First-principles data

[r2SCAN] Si at the Σ13 (320)[001] STGB in fcc Cu, Cu substitutional site, 2.5 Å off the boundary plane, 1 solute/0.69 nm² (remark: this method missed its lab check): segregation energy relative to a substitutional site in bulk Cu (negative = favorable segregation) = -0.06 eV